We ran DFT (r2SCAN) on CsPbPt5Te2 (No. 65) and found that its volumetric mass density is 11.87 g/cm^3, its energy of cohesion is 4.42 eV/atom and its total density of states (TDOS) at EF is 0.25 per eV per atom.
We ran DFT (r2SCAN) on Ni7Te2Zn4 (No. 99) and found that its volumetric mass density is 8.63 g/cm^3, its ΔE vs. competing phases is 68 meV per atom, its energy of cohesion is 3.48 eV/atom and its total density of states (TDOS) at EF is 0.49 per eV per atom.
When Ca6O8Zr (No. 225) is calculated with DFT (r2SCAN), the volumetric mass density is 3.51 g/cm^3, the ΔE vs. competing phases is 16 meV per atom and the energy of cohesion is 6.06 eV/atom.
When La2TbAu2As4 (C2/m) (no spin) is calculated with DFT (r2SCAN), the volumetric mass density is 8.39 g/cm^3 and the total density of states (TDOS) at EF is 0.281 per eV per atom.
We ran DFT (r2SCAN) on AlCu6F42GdSb6 (No. 2) and found that its volumetric mass density is 4.36 g/cm^3, its ΔE vs. competing phases is 80 meV per atom, its energy of cohesion is 3.92 eV/atom and its total density of states (TDOS) at EF is 0.37 per eV per atom.
When Dy2GaRu2Si3 (No. 38) is calculated with DFT (r2SCAN), the volumetric mass density is 7.94 g/cm^3, the ΔE vs. competing phases is 19 meV per atom and the total density of states (TDOS) at EF is 0.33 per eV per atom.
When Ag33Rb4 (No. 147) is calculated with r2SCAN+rVV10, the volumetric mass density is 7.14 g/cm^3, the ΔE vs. competing phases is 29 meV per atom, the energy of cohesion is 2.89 eV/atom and the total density of states (TDOS) at EF is 0.27 per eV per atom.
When AlLi2S8TlZn4 (No. 111) is calculated with r2SCAN+rVV10, the volumetric mass density is 3.91 g/cm^3, the ΔE vs. competing phases is 9 meV per atom and the energy of cohesion is 3.58 eV/atom.
We ran DFT (r2SCAN) on LaB3N (I4/mmm) and found that its volumetric mass density is 5.15 g/cm^3, its ΔE vs. competing phases is 81 meV per atom, its energy of cohesion is 6.39 eV/atom and its total density of states (TDOS) at EF is 0.10 per eV per atom.
We ran DFT (r2SCAN) on vanadyl arsenate (No. 85) and found that its volumetric mass density is 4.09 g/cm^3, its ΔE vs. competing phases is 6 meV per atom and its energy of cohesion is 4.97 eV/atom.
When Hf2TiO6 (P21/c) is calculated with DFT (r2SCAN), the volumetric mass density is 8.30 g/cm^3, the ΔE vs. competing phases is 30 meV per atom and the energy of cohesion is 7.44 eV/atom.
When half-Heusler AuMgSn is calculated with DFT (r2SCAN), the volumetric mass density is 8.46 g/cm^3, the ΔE vs. competing phases is -66 meV per atom, the energy of cohesion is 3.27 eV/atom and the total density of states (TDOS) at EF is 0.33 per eV per atom.
When tetragonal FeZr2 is calculated with DFT (r2SCAN), the volumetric mass density is 6.94 g/cm^3, the ΔE vs. competing phases is 113 meV per atom, the energy of cohesion is 5.33 eV/atom and the total density of states (TDOS) at EF is 1.25 per eV per atom.
When AlO4W (No. 113) is calculated with r2SCAN+U, the volumetric mass density is 7.62 g/cm^3 and the ΔE vs. competing phases is 51 meV per atom. In experiments on AlO4W (C2/m), the density is 7.69 g/cm³ (single crystal).
We ran DFT-PBEsol on CsY30N30 (Fmmm) and found that its volumetric mass density is 5.34 g/cm^3, its ΔE vs. competing phases is 73 meV per atom and its total density of states (TDOS) at EF is 0.07 per eV per atom.
When Ho3Pt2 (No. 148) is calculated with DFT (r2SCAN), the volumetric mass density is 12.45 g/cm^3, the ΔE vs. competing phases is 13 meV per atom and the total density of states (TDOS) at EF is 1.03 per eV per atom.
We ran r2SCAN+D4 on Li4Ge(C6H4O2N)(C6H4O3N)3·4H2O (No. 1) and found that its volumetric mass density is 1.67 g/cm^3 and its ΔE vs. competing phases is 284 meV per atom.
We ran DFT (r2SCAN) on As2B3P (No. 9) and found that its volumetric mass density is 4.55 g/cm^3, its ΔE vs. competing phases is 27 meV per atom and its energy of cohesion is 4.82 eV/atom.
We ran DFT (r2SCAN) on InLi2 (No. 191) and found that its volumetric mass density is 3.87 g/cm^3, its ΔE vs. competing phases is 25 meV per atom, its energy of cohesion is 2.18 eV/atom and its total density of states (TDOS) at EF is 0.27 per eV per atom.
When CrSi63 (No. 215) is calculated with DFT (r2SCAN), the volumetric mass density is 2.34 g/cm^3, the ΔE vs. competing phases is 50 meV per atom and the energy of cohesion is 4.61 eV/atom.
We ran r2SCAN+rVV10 on 2H-chromium disulfide and found that its volumetric mass density is 3.79 g/cm^3, its ΔE vs. competing phases is 177 meV per atom and its energy of cohesion is 4.01 eV/atom.
When V42Ga13BC14 (Amm2) (no spin) is calculated with DFT (r2SCAN), the volumetric mass density is 6.46 g/cm^3, the energy of cohesion is 5.43 eV/atom and the total density of states (TDOS) at EF is 0.513 per eV per atom.
We ran DFT (r2SCAN) on Al23GdO48Si6 (No. 6) and found that its volumetric mass density is 3.80 g/cm^3, its ΔE vs. competing phases is 80 meV per atom and its energy of cohesion is 6.40 eV/atom.
We ran DFT (r2SCAN) on Al2Fe2Rh (No. 139) and found that its volumetric mass density is 7.00 g/cm^3, its ΔE vs. competing phases is 25 meV per atom, its energy of cohesion is 4.97 eV/atom and its total density of states (TDOS) at EF is 0.52 per eV per atom.